Calculated properties

| formula | symmetry | case | theory | remark | bulk resistivity at room temperature [micro-ohm cm] | expt. |
|---|---|---|---|---|---|---|
| W4Rh | R-3m | on the lattice of Nb4Rh | DFT-PBEsol | doubtful | 89 | - |
| Ta-Mo compound Ta3Mo5 | No. 69 | with the lattice vectors of W3Mo5 | DFT (r2SCAN) | - | 5 | - |
| molybdenum niobium silicide (MoNb2Si2) | No. 127 | - | DFT-PBEsol | - | 40 | - |
| AgCuAl2 | Pmm2 | - | DFT (r2SCAN) | - | 8 | - |
| W-Pt-Rh compound WPtRh | No. 107 | - | DFT (r2SCAN) | - | 13 | - |
| Nb-Ir-Cu compound Nb2IrCu | No. 123 | with the lattice vectors of Nb2IrPd | DFT (r2SCAN) | doubtful | 33 | - |
| Nb-Ru-Mo compound Nb2RuMo | No. 12 | - | DFT (r2SCAN) | - | 11 | - |
| Cu-Ga-Al compound CuGaAl | No. 216 | - | DFT (r2SCAN) | - | 5 | - |
| GaBNSb | No. 156 | under biaxial strain of +3.6% in the (0001) plane | DFT (r2SCAN) | - | 60 | - |
| fluorite-type cobalt disilicide | No. 225 | under biaxial strain of +2% in the (110) plane | DFT-PBEsol | - | 11 | unstrained CoSi2 (Fm-3m): resistivity 15 μΩ cm (single crystal, 298 K, high residual resistivity from defects) |
| NbZr4Zn3 | P4/mmm | - | DFT-PBEsol | - | 53 | - |
| Ni-Au-In compound Ni2AuIn3 | No. 65 | - | DFT-PBEsol | - | 12 | - |
| Cu-Al compound CuAl5 | No. 164 | - | DFT (r2SCAN) | - | 6 | - |
| silver rhodium silicide (AgRh2Si) | No. 123 | - | DFT-PBEsol | - | 9 | - |
| δ-AuSn | - | ε_[11-20] = +0.5%, uniaxial | DFT-PBEsol | doubtful: the k-mesh, or the interpolation on it, may be too coarse | 11 | unstrained AuSn (nickel arsenide structure, P63/mmc): resistivity 10 μΩ cm (298 K, approximate) |
| Mg-Pt-Ag-In compound MgPtAgIn | No. 216 | - | DFT (r2SCAN) | - | 8 | - |